Calculated properties

Within GAM, As<sub>9</sub>Cs<sub>2</sub>Mg<sub>12</sub>Rb (Cmmm, #65) is found to have a calculated E<sub>g</sub>^dir of 1.217 eV. Within HSE06, MoPdTaTi (P4mm, #99) (+1.5% [100]/[001] shear strain) is found to have a calculated E<sub>gap</sub> of 0.00 eV. Within GW (G₀W₀@PBE), CdO<sub>4</sub>Sc<sub>2</sub> (Fd-3m, #227) (4 GPa) is found to have a calculated E<sub>gap</sub> of 4.40 eV. Within r²SCAN+SOC, BiCsSSe (R3m, #160) is found to have an E<sub>form</sub> of -0.83 eV atom⁻¹. cubic Laves phase Co<sub>2</sub>Nb was studied in PBEsol+DMFT, where its largest paramagnetic-state d-shell local moment at long times equals 0.269 μB, its largest instantaneous d-electron local moment equals 1.755 μB and its quasiparticle mass renormalisation equals 1.404. AlB2-type YB2 (P6/mmm) was studied in PET-OMat-S (machine-learned potential), where its C44 equals 163.5 GPa, its Poisson's ratio (Voigt–Reuss–Hill average) equals 0.130, its v<sub>L</sub> (polycrystal) equals 8.271 km/s, its transverse acoustic velocity v<sub>T</sub> in polycrystalline form equals 5.395 km/s and its Debye temperature derived from elastic moduli equals 767.2 K. Within LAK, Ga₂SeSTe (Cc) (remark: doubtful) is found to have a hole effective mass (harmonic mean over directions) of 1.804 m0. Al<sub>4</sub>Ga<sub>2</sub>N<sub>3</sub>P<sub>3</sub> (Cm, #8) (ε<sub>biax</sub> = +2% in the (100) plane, all other strains zero) was studied in HSE06, where its calculated E<sub>gap</sub> equals 1.05 eV.